First-principles data

compound & space group & system & theory & remark & result & measured \\
\hline
ordered Si$_{0.5}$Ge$_{0.5}$O$_2$ & #65 & - & DFT (PBE) & - & Voigt–Reuss–Hill shear modulus 157.2 GPa; E$_{Hill}$ 386.1 GPa; aggregate shear-wave velocity V$_S$ 5.529 km s⁻¹; Debye temperature (elastic) 880.8 K & - \\
CaMnFeP$_2$ & #119 & - & SevenNet-0 (machine-learned potential) & - & Voigt–Reuss–Hill shear modulus 47.54 GPa; E$_{Hill}$ 119.7 GPa; elastic tensor component C$_{11}$ 216.1 GPa; elastic tensor component C$_{12}$ 98.05 GPa; elastic tensor component C$_{13}$ 58.57 GPa; elastic tensor component C$_{33}$ 63.03 GPa & - \\
HfNb$_2$CN$_2$ & #164 & - & PET-OMat-S (machine-learned potential) & - & Voigt–Reuss–Hill shear modulus 124.9 GPa; E$_{Hill}$ 317.9 GPa; elastic tensor component C$_{11}$ 391.3 GPa; elastic tensor component C$_{12}$ 129.4 GPa; elastic tensor component C$_{13}$ 174.3 GPa; elastic tensor component C$_{33}$ 356.9 GPa & - \\
rock-salt YN & #225 & - & MACE-MPA-0 (machine-learned potential) & - & Voigt–Reuss–Hill shear modulus 120.8 GPa; E$_{Hill}$ 288.7 GPa; elastic tensor component C$_{11}$ 306.7 GPa; elastic tensor component C$_{12}$ 83.54 GPa; elastic tensor component C$_{44}$ 127.3 GPa & - \\
MgScSe2I & P2/m & on the lattice of MgAlSe2I & PET-OMat-S+D3(BJ) (machine-learned potential) & - & Voigt–Reuss–Hill shear modulus 15.54 GPa; E$_{Hill}$ 40.46 GPa; Poisson's ratio (Hill) 0.302; polycrystalline longitudinal sound velocity 3.530 km s⁻¹; aggregate shear-wave velocity V$_S$ 1.880 km s⁻¹; Debye temperature (elastic) 209.1 K & - \\
MgY$_2$NiCd & #65 & - & PET-OMat-S (machine-learned potential) & - & Voigt–Reuss–Hill shear modulus 24.82 GPa; E$_{Hill}$ 64.92 GPa; Poisson's ratio (Hill) 0.308; polycrystalline longitudinal sound velocity 4.111 km s⁻¹; aggregate shear-wave velocity V$_S$ 2.166 km s⁻¹; Debye temperature (elastic) 252.0 K & - \\
CaSnBi$_2$ & #123 & - & PET-OMAD-S (machine-learned potential) & - & Voigt–Reuss–Hill shear modulus 13.90 GPa; E$_{Hill}$ 37.92 GPa; elastic tensor component C$_{11}$ 61.18 GPa; elastic tensor component C$_{12}$ 41.91 GPa; elastic tensor component C$_{13}$ 39.68 GPa; elastic tensor component C$_{33}$ 55.05 GPa & - \\
ordered Mg$_{0.5}$Cd$_{0.5}$Te & #122 & - & DFT (PBEsol) & - & Voigt–Reuss–Hill shear modulus 12.55 GPa; E$_{Hill}$ 33.99 GPa; elastic tensor component C$_{11}$ 48.60 GPa; elastic tensor component C$_{12}$ 33.80 GPa; elastic tensor component C$_{13}$ 33.65 GPa & - \\
Ag$_2$InGaTe$_4$ & #40 & - & PET-OMat-S (machine-learned potential) & - & Voigt–Reuss–Hill shear modulus 11.61 GPa; E$_{Hill}$ 31.43 GPa; Γ-point frequency of the computational cell's topmost phonon branch 191.2 cm^-1; total-energy difference E − E(ordered I$\bar{4}$) 42.51 meV per atom; Poisson's ratio (Hill) 0.354; polycrystalline longitudinal sound velocity 3.028 km s⁻¹ & - \\
CoPtNi2Si4 & Pm & - & SevenNet-l3i5 (machine-learned potential) & - & Voigt–Reuss–Hill shear modulus 50.13 GPa; E$_{Hill}$ 136.6 GPa; Poisson's ratio (Hill) 0.362; polycrystalline longitudinal sound velocity 5.440 km s⁻¹; aggregate shear-wave velocity V$_S$ 2.530 km s⁻¹; Debye temperature (elastic) 362.4 K & - \\
La2CrNiO6 & Fm-3m & - & MACE-MPA-0 (machine-learned potential) & - & Voigt–Reuss–Hill shear modulus 73.07 GPa; E$_{Hill}$ 194.4 GPa; elastic tensor component C$_{11}$ 274.1 GPa; elastic tensor component C$_{12}$ 149.2 GPa; elastic tensor component C$_{44}$ 81.11 GPa; Poisson's ratio (Hill) 0.330 & - \\
half-Heusler YNiBi & - & - & DFT (PBEsol) & - & Voigt–Reuss–Hill shear modulus 55.16 GPa; E$_{Hill}$ 137.5 GPa; elastic tensor component C$_{11}$ 184.8 GPa; elastic tensor component C$_{12}$ 43.19 GPa; elastic tensor component C$_{44}$ 46.63 GPa; Poisson's ratio (Hill) 0.246 & - \\
MnFePt2 & I-4m2 & - & PET-OMat-S (machine-learned potential) & not the ground state & Voigt–Reuss–Hill shear modulus 105.5 GPa; E$_{Hill}$ 283.1 GPa; elastic tensor component C$_{11}$ 373.7 GPa; elastic tensor component C$_{12}$ 286.6 GPa; elastic tensor component C$_{13}$ 240.0 GPa; elastic tensor component C$_{33}$ 403.1 GPa & - \\
Sn$_3$S$_2$Se$_4$ & #146 & - & PET-MAD-S 1.6+D3(BJ) (machine-learned potential) & - & Voigt–Reuss–Hill shear modulus 20.00 GPa; E$_{Hill}$ 50.97 GPa; elastic tensor component C$_{11}$ 112.8 GPa; elastic tensor component C$_{12}$ 40.89 GPa; elastic tensor component C$_{13}$ 14.76 GPa; elastic tensor component C$_{33}$ 35.76 GPa & - \\
Ta & #229 & at p = 2 GPa & MACE-MPA-0 (machine-learned potential) & - & Voigt–Reuss–Hill shear modulus 36.93 GPa; E$_{Hill}$ 104.9 GPa; elastic tensor component C$_{11}$ 260.0 GPa; elastic tensor component C$_{12}$ 197.3 GPa; elastic tensor component C$_{44}$ 41.19 GPa; Poisson's ratio (Hill) 0.420 & Ta (bcc, Im-3m) at ambient pressure: shear modulus = 69.2 GPa (polycrystal, 298 K), Young's modulus = 186.2 GPa, C11 = 267 GPa (single crystal, 298 K), C12 = 161 GPa, Poisson's ratio = 0.35 (soft annealed); Ta (cubic, Im-3m) at ambient pressure: C44 = 82.6 GPa (single crystal, 298 K) \\
Ba$_3$Ti$_2$SnO$_9$ & #35 & - & SevenNet-l3i5 (machine-learned potential) & - & Voigt–Reuss–Hill shear modulus 81.01 GPa; E$_{Hill}$ 200.2 GPa; Poisson's ratio (Hill) 0.236; polycrystalline longitudinal sound velocity 6.168 km s⁻¹; aggregate shear-wave velocity V$_S$ 3.626 km s⁻¹; Debye temperature (elastic) 498.4 K & - \\